Calculated properties

[DFT-HSE06] (100) PdIn surface in C2/m, film 17.7 angstroms in thickness: calculated bandgap energy = 0.00 eV; vs experiment: bulk PdIn (B2, Pm-3m): band gap = 0 eV (a metal, no gap)
[DFT-PBEsol] Y6As2SbBi3 in P-1, Ca substituting for Y (next to 3 As and 3 Bi), 1 in 18: energy of substitution = 0.68 eV